With r2SCAN+rVV10, we obtain for HfCu2Cs2Se4 in C222 an electron density of states mass of 0.55 m_e, an effective density of conduction states at 300 K of 1e+19 per cm³, a distance to the next conduction band of 0.54 eV, a hole mass of 3.0 m_e, a hole density of states mass of 5.7 m_e and an effective density of valence states at 300 K of 3.4e+20 per cm³.

With HSE, we obtain for K3CaCr2O8H in C2/m a calculated band gap of 2.47 eV.

With r2SCAN + SOC, we obtain for HfGe2F8 in C2/m a valence spin splitting of 0.00 meV, a valence spin splitting coefficient α of 0.00 eV Å, a conduction spin splitting of 0.00 meV and a conduction spin splitting coefficient α of 0.00 eV Å.

With r²SCAN, we obtain for AgBiCu2F8 in I422 a bulk over shear modulus of 3.85, a longitudinal sound speed of 4.14 km/s, a transverse sound speed of 1.82 km/s, a mean sound speed of 2.05 km/s, a Debye temperature of 257 K and a minimum lattice thermal conductivity of 0.77 W/(m K).

Calculations on Ga5IrSc2 in I4/mmm with r²SCAN yield a states at the Fermi level of 0.42 per eV per atom.

With r2SCAN+rVV10, we obtain for C13H11FO4 in P-1 a gap slope with pressure of -78.2 meV/GPa, a calculated gap slope with log volume of 0.95 eV, a calculated least direct gap slope with log volume of 1.12 eV and a hydrostatic bulk modulus of 12.2 GPa.

Calculations on ScHfNi2 in Amm2 with r²SCAN yield a mean Bader basin volume (Sc) of 10.9 Å³, a mean Bader basin volume (Hf) of 15.4 Å³ and a mean Bader basin volume (Ni) of 19.0 Å³.

With r²SCAN, we obtain for Ba3AlGe3 in Imm2 a states at the Fermi level per eV per atom of its element (Ba 5d) of 0.52, a states at the Fermi level per eV per atom of its element (Al 3p) of 0.33, a states at the Fermi level per eV per atom of its element (Ge 4s) of 0.039 and a states at the Fermi level per eV per atom of its element (Ge 4p) of 0.16.

With r²SCAN, we obtain for TiBaN2 in P4/nmm a bulk over shear modulus of 2.24, a longitudinal sound speed of 5.64 km/s, a transverse sound speed of 2.98 km/s, a mean sound speed of 3.33 km/s, a Debye temperature of 394 K and a minimum lattice thermal conductivity of 1.0 W/(m K).

Calculations on PdCa6Sr2 in Fm-3m with r²SCAN yield a mean interband ε2 from 800 to 2500 nm of 26.

With r²SCAN, we obtain for In3RuSc4 in P4/mmm an interband ε2 (0.5 eV) of 36, an interband ε2 (0.75 eV) of 29, an interband ε2 (1 eV) of 30, an interband ε2 (1.25 eV) of 26, an interband ε2 (1.5 eV) of 25 and an interband ε2 (2 eV) of 20.

Calculations on C8H16Au2N8Pt in P-1 with r2SCAN+rVV10 yield an electron mass (at 4° from a) of 0.20 m_e and an electron mass (at 4° from the normal to the ac plane) of 1.8 m_e.

Calculations on HgMgTe2 in R3m with r2SCAN+rVV10 yield a mean Bader basin volume (Mg) of 7.7 Å³, a mean Bader basin volume (Hg) of 29.7 Å³ and a mean Bader basin volume (Te) of 49.4 Å³.

With r²SCAN, we obtain for Y4Rh2Ir in R-3m a mean Bader charge (Y) of 1.55 e, a mean Bader charge (Rh) of -2.10 e and a mean Bader charge (Ir) of -1.99 e.

With r²SCAN, we obtain for Al3RuNi2 in P4/mmm an electrons per atom (filled shells, Ni 3d) of 8.9, a band centre from the Fermi level (filled shells, Ni 3d) of -2.36 eV, an electrons per atom (filled shells, Ru 4d) of 7.7, a band centre from the Fermi level (filled shells, Ru 4d) of -2.48 eV, an electrons per atom (filled shells, Al 3p) of 2.2 and a band centre from the Fermi level (filled shells, Al 3p) of -4.35 eV.

With r²SCAN, we obtain for the 119Sn Mössbauer resonance in SnCuDy in P63/mmc an isomer shift against CaSnO3 or SnO2 (Sn) of 1.64 mm/s, a quadrupole splitting (Sn) of -0.27 mm/s, a field gradient Vzz (Sn) of 3.23 ×10²¹ V/m² and a field gradient's asymmetry (Sn) of 0.00.

Calculations on VFeLaSrO6 in P1 with r2SCAN+U yield a volume of 11.9 Å³/atom.

Calculations on Zn6Pd4La in P-6m2 with r²SCAN yield a plasma frequency of 4.49 eV, a rms Fermi velocity of 6.21 ×10⁵ m/s, a resistivity times mean free path of 16.1 ×10⁻¹⁶ Ω m², a lowest plasma frequency of 3.61 eV, a highest plasma frequency of 5.86 eV and a resistivity times mean free path along best axis of 10.0 ×10⁻¹⁶ Ω m².

With r2SCAN+rVV10, we obtain for Zn2(O2)F4 in C2/m an electron mass within layers of 4.4 m_e, an electron density of states mass of 7.1 m_e, an effective density of conduction states at 300 K of 4.8e+20 per cm³, a distance to the next conduction band of its spin of 0.28 eV, a hole mass of 12 m_e and a hole mass within layers of 7.8 m_e.

Calculations on Co4Cu3BiO12 in Im-3 with r2SCAN+U yield a volume of 9.2 Å³/atom.

With r²SCAN, we obtain for ScS in P63/mmc a colour CIELAB (L*) of 73, a colour CIELAB (a*) of 2, a colour CIELAB (b*) of 32 and a colour CIELAB (C*) of 32.

With r2SCAN+rVV10, we obtain for LiTeO2Cl in P21/m an electrons per atom (filled shells, Te 5s) of 1.5, a band centre from the valence band top (filled shells, Te 5s) of -8.66 eV, an electrons per atom (filled shells, Te 5p) of 1.9, a band centre from the valence band top (filled shells, Te 5p) of -4.55 eV, an electrons per atom (filled shells, Cl 3p) of 5.6 and a band centre from the valence band top (filled shells, Cl 3p) of -1.28 eV.

With r²SCAN, we obtain for Tl2CsAsO4 in Imm2 a mean Bader charge (Cs) of 0.86 e, a mean Bader charge (Tl) of 0.73 e, a mean Bader charge (As) of 2.76 e and a mean Bader charge (O) of -1.27 e.

Calculations on BiCa2NaCl8 in P2/m with r2SCAN shifted to the HSE06 gap + SOC yield a refractive index at long wavelengths of 1.84, an electronic permittivity of 3.40, a refractive index at 589 nm of 1.91, a birefringence at long wavelengths of 0.039, a birefringence at 589 nm of 0.043 and a Abbe number of 17.

With r2SCAN+U+rVV10, we obtain for Ti3SBr6Cl in P3m1 a formation energy of -1.48 eV/atom.

Calculations on W2UAg2O10 in Pnma with HSE yield a calculated band gap of 2.72 eV.

With r²SCAN, we obtain for Mn3BaGe2 in P63/mmc a quadrupole coupling size (Ge) of 7.66 MHz and a highest NQR line (Ge) of 1.28 MHz.

Calculations on Au2BaGeSe2S2 in C2 with HSE yield a calculated least direct gap of 1.42 eV, a calculated band gap with spin-orbit coupling of 1.38 eV and a calculated least direct gap with spin-orbit coupling of 1.38 eV.

Calculations on Sc2Y3Ge3 in P63/mcm with r²SCAN yield a field gradient Vzz (Ge) of 7.18 ×10²¹ V/m², a field gradient's asymmetry (Ge) of 0.75, a quadrupole coupling size (Ge) of 34.0 MHz and a highest NQR line (Ge) of 5.40 MHz.

With r²SCAN, we obtain for Na3CoCr3S8 in R-3m a nearest neighbours (Co–S) of 2.31 Å, a nearest neighbours (Cr–S) of 2.40 Å and a nearest neighbours (Na–S) of 2.82 Å.

With r²SCAN, we obtain for CoZr6S2 in Pnnm an electrons per atom (filled shells, Zr 4d) of 3.1, a band centre from the Fermi level (filled shells, Zr 4d) of -1.89 eV, an electrons per atom (filled shells, Co 3d) of 7.9, a band centre from the Fermi level (filled shells, Co 3d) of -2.02 eV, an electrons per atom (filled shells, S 3p) of 4.5 and a band centre from the Fermi level (filled shells, S 3p) of -5.72 eV.

With r²SCAN, we obtain for RhNiMg4 in I422 a mean Bader charge (Mg) of 1.42 e, a mean Bader charge (Ni) of -2.22 e and a mean Bader charge (Rh) of -3.47 e.